| compound | theory | remark | log10 of the desorption rate constant in s⁻¹ (200 °C) | log10 of the desorption rate constant in s⁻¹ (300 °C) | log10 of the desorption rate constant in s⁻¹ (400 °C) |
|---|---|---|---|---|---|
| Al(N(CH3)2)I2 adsorbed on Al/Cu-terminated θ-CuAl2(101) | detailed balance with unit sticking on rev-vdW-DF2 | this method missed its lab check on binding energies | -5.3 | -1.2 | 1.7 |